compound	space group	case	method	remark	result
the transition state for diffusion of F into the Ni/Si-terminated NiSi(111) surface	-	axes b < a < c, the most weakly bound atom of an adsorbed layer of 10.4 F atoms/nm² (8 per cell), with the others left on the surface, between its most stable site on the surface and that up to 2.15 Å deep	rev-vdW-DF2	the saddle leads to a state with another adatom moved	Δz of F from the topmost clean-surface atoms (positive outward) -1.67 angstrom; nearest-neighbor F–Si distance 1.80 angstrom; nearest-neighbor F–Ni distance 2.01 angstrom; minimum separation between this F and the remaining F adatoms 3.73 angstrom; net Bader charge of F -0.88 e
product complex of the gas-phase ligand exchange MoH2Cp2 + SiCl4 → MoHCp2Cl + SiHCl3	-	in the singlet electronic state	PBE0-D3(BJ)//ωB97X-D3(BJ)	not checked against measurements	ΔH_298 with respect to the isolated reactants 3.9 kJ/mol
amorphous SiO2 with 4.1 OH per nm²	-	reaction O-H* + SiMe2Cl2 → O-SiMe2Cl* + HCl (first ligand exchange), 1.45 nm² cell	r2SCAN+rVV10	one patch of a glass that a learned potential made; so low a frequency is only rough	transition-state ν_imag (lower bound) 98 cm^-1
MgZn3Se4	P-43m	Na on Zn's site, an ordered alloy	DD-RSH-CAM	a lower state may be missing; a charge may not be stable; this method missed its lab check on levels	PL FWHM (300 K, electron capture, initial charge 0) 0.37 eV